DFT results

- Ta2W2CN3 in Imm2, (100)-oriented surface, 5.8 Å film: DFT (PBEsol) DOS near EF (about ±0.2 eV) 0.491 states/eV per atom
- indium metal, (110) film, about 10 Å thick, with Ag for the outermost In: DFT (PBEsol) DOS near EF (about ±0.2 eV) 0.322 states/eV per atom
- HfZrNbN3 in I4mm, (110)-oriented surface, 8.9 Å film: DFT (r2SCAN) DOS near EF (about ±0.2 eV) 0.320 states/eV per atom
- Fe2Ni3 in C2/m: DFT (LDA) DOS near EF (about ±0.2 eV) 0.951 states/eV per atom, spin polarisation in the vicinity of the Fermi level -60.11 %, maximum atom-resolved spin moment 2.557 μB
- Ru2Ni in P-3m1, (11-20) surface, 3.9 Å film: DFT (PBEsol) DOS near EF (about ±0.2 eV) 1.357 states/eV per atom
- tetragonal tungsten silicide in I4/mmm: DFT (PBE) DOS near EF (about ±0.2 eV) 0.091 states/eV per atom
- CuRu3 in Pm-3m, (111) surface, 6.5 Å film: DFT (r2SCAN) DOS near EF (about ±0.2 eV) 0.938 states/eV per atom, spin polarisation in the vicinity of the Fermi level 21.93 %, maximum atom-resolved spin moment 0.729 μB
- Ti2BC, (100) film, about 9 Å thick (on the ordered crystal's own axes): DFT (PBEsol) DOS near EF (about ±0.2 eV) 0.353 states/eV per atom
- Al2Cu in P-3m1, (0001)-oriented surface, 12.4 Å film: DFT (LDA) DOS near EF (about ±0.2 eV) 0.418 states/eV per atom
- Cr2GaC MAX phase in P63/mmc, (10-10) surface, 7.4 Å film: DFT (r2SCAN) DOS near EF (about ±0.2 eV) 0.587 states/eV per atom, spin polarisation in the vicinity of the Fermi level 11.83 %, maximum atom-resolved spin moment 2.281 μB
- L12 Pd3Fe, (111)-oriented surface, 8.8 Å film: DFT (PBEsol) (remark: doubtful) DOS near EF (about ±0.2 eV) 0.921 states/eV per atom, spin polarisation in the vicinity of the Fermi level -40.47 %
- Cd3In in R-3m: DFT (PBE) DOS near EF (about ±0.2 eV) 0.378 states/eV per atom, average electron speed at the Fermi level 10.27 10⁵ m/s
- CoCuAl2 in P4/mmm, (110)-oriented surface, 8.0 Å film: DFT (PBEsol) DOS near EF (about ±0.2 eV) 0.537 states/eV per atom, spin polarisation in the vicinity of the Fermi level -4.51 %, maximum atom-resolved spin moment 0.215 μB
- Au in Fm-3m: revPBE DOS near EF (about ±0.2 eV) 0.278 states/eV per atom, average electron speed at the Fermi level 13.63 10⁵ m/s
- MoGeSi in I4mm, (110)-oriented surface, 4.6 Å film: revPBE DOS near EF (about ±0.2 eV) 0.683 states/eV per atom
- IrCoAl2 in Fm-3m, (110)-oriented surface, 8.3 Å film: DFT (PBEsol) DOS near EF (about ±0.2 eV) 0.621 states/eV per atom
- tetragonal iron hemiboride, (101)-oriented surface, 6.4 Å film: r2SCAN+rVV10 DOS near EF (about ±0.2 eV) 0.408 states/eV per atom, spin polarisation in the vicinity of the Fermi level -25.62 %, maximum atom-resolved spin moment 2.801 μB
- TiIrO4, (100) film, about 10 Å thick ({110} on the underlying tetragonal axes), with Se for the outermost O: DFT (PBEsol) DOS near EF (about ±0.2 eV) 0.597 states/eV per atom
- ZrCuSiAs in P4/nmm, (100)-oriented surface, 5.5 Å film: RPBE DOS near EF (about ±0.2 eV) 0.599 states/eV per atom
- elemental iron in Fm-3m, (111)-oriented surface, 5.9 Å film: DFT (PBEsol) (remark: doubtful) DOS near EF (about ±0.2 eV) 1.656 states/eV per atom
- WMoTe4 in Pmn21, sheet, 2 layers: r2SCAN+D3(BJ) DOS near EF (about ±0.2 eV) 0.159 states/eV per atom
- Ru3Ga in P6_3/mmc, (0001)-oriented surface, 8.7 Å film: RPBE DOS near EF (about ±0.2 eV) 1.325 states/eV per atom, spin polarisation in the vicinity of the Fermi level 4.66 %, maximum atom-resolved spin moment 0.395 μB
- vanadium(IV) sulfide in P-3m1: LDA (VWN) DOS near EF (about ±0.2 eV) 0.683 states/eV per atom, average electron speed at the Fermi level 3.443 10⁵ m/s
- NaCl-type scandium monobismuthide: DFT (PBE) DOS near EF (about ±0.2 eV) 0.195 states/eV per atom, average electron speed at the Fermi level 6.400 10⁵ m/s
- rock-salt indium(III) nitride, (001)-oriented surface, 11.6 Å film: DFT (LDA) (remark: doubtful) DOS near EF (about ±0.2 eV) 0.079 states/eV per atom
- Ni2Cu3 in R-3m: RPBE DOS near EF (about ±0.2 eV) 0.720 states/eV per atom
- Hf2VCN2 in Imm2, (010) surface, 6.6 Å film: DFT (PBEsol) DOS near EF (about ±0.2 eV) 0.310 states/eV per atom, spin polarisation in the vicinity of the Fermi level 11.16 %
- FePTe3 in C2/m: DFT (r2SCAN) (remark: doubtful) DOS near EF (about ±0.2 eV) 0.410 states/eV per atom
- 1T-CrTe2 in P-3m1, sheet, 4 layers: revPBE DOS near EF (about ±0.2 eV) 0.524 states/eV per atom, spin polarisation in the vicinity of the Fermi level 48.88 %, maximum atom-resolved spin moment 2.730 μB
- rutile vanadium(IV) oxide in P4_2/mnm, (100)-oriented surface, 9.1 Å film: DFT (r2SCAN) DOS near EF (about ±0.2 eV) 0.323 states/eV per atom, spin polarisation in the vicinity of the Fermi level 100 %, maximum atom-resolved spin moment 1.111 μB
- ThSi2-type barium digermanide, (110)-oriented surface, 8.3 Å film: BLYP DOS near EF (about ±0.2 eV) 0.396 states/eV per atom
- SiGe in C2/c: DFT (PBEsol) DOS near EF (about ±0.2 eV) 0.162 states/eV per atom